DFT results

formula	symmetry	functional	formation energy [eV per atom]
Co6Pt18BP3	Pmmm, orthorhombic	r2SCAN	-0.24